Computed values

| Formula | Symmetry | Method | Result |
|---|---|---|---|
| La5Sb2As2 | Cmce | r²SCAN+rVV10 | mean atoms-in-molecules (AIM) basin volume for La 24.9 Å³; mean atoms-in-molecules (AIM) basin volume for Sb 43.4 Å³; mean atoms-in-molecules (AIM) basin volume for As 32.4 Å³ |
| InSc$_{6}$Sn | P4/mmm, no. 123 | r²SCAN | mean atoms-in-molecules (AIM) basin volume for Sc 17.2 Å³; mean atoms-in-molecules (AIM) basin volume for In 40.2 Å³; mean atoms-in-molecules (AIM) basin volume for Sn 41.0 Å³ |
| NiPdSe | Pnma, no. 62 | r²SCAN | mean atoms-in-molecules (AIM) basin volume for Ni 10.5 Å³; mean atoms-in-molecules (AIM) basin volume for Pd 16.2 Å³; mean atoms-in-molecules (AIM) basin volume for Se 17.4 Å³ |
| beta-CuNa$_{2}$O$_{7}$P$_{2}$ | - | r²SCAN+U | mean atoms-in-molecules (AIM) basin volume for Na 8.4 Å³; mean atoms-in-molecules (AIM) basin volume for Cu 13.6 Å³; mean atoms-in-molecules (AIM) basin volume for P 2.8 Å³; mean atoms-in-molecules (AIM) basin volume for O 16.6 Å³ |
| AsAuOSe | P2$_{1}$, no. 4 | r²SCAN | mean atoms-in-molecules (AIM) basin volume for Au 31.5 Å³; mean atoms-in-molecules (AIM) basin volume for As 19.8 Å³; mean atoms-in-molecules (AIM) basin volume for O 15.7 Å³; mean atoms-in-molecules (AIM) basin volume for Se 26.6 Å³ |
| K2BO2(OH) | Pnma | r²SCAN | mean atoms-in-molecules (AIM) basin volume for K 19.7 Å³; mean atoms-in-molecules (AIM) basin volume for H 1.4 Å³; mean atoms-in-molecules (AIM) basin volume for B 1.9 Å³; mean atoms-in-molecules (AIM) basin volume for O 18.4 Å³ |
| Cl$_{6}$In$_{2}$LiNp | C2/m, no. 12 | r²SCAN+U | mean atoms-in-molecules (AIM) basin volume for Li 3.8 Å³; mean atoms-in-molecules (AIM) basin volume for In 32.4 Å³; mean atoms-in-molecules (AIM) basin volume for Np 20.7 Å³; mean atoms-in-molecules (AIM) basin volume for Cl 32.2 Å³ |
| AgGd$_{3}$O$_{6}$ | P$\bar{1}$, no. 2 | r²SCAN | mean atoms-in-molecules (AIM) basin volume for Ag 15.7 Å³; mean atoms-in-molecules (AIM) basin volume for Gd 14.4 Å³; mean atoms-in-molecules (AIM) basin volume for O 13.6 Å³ |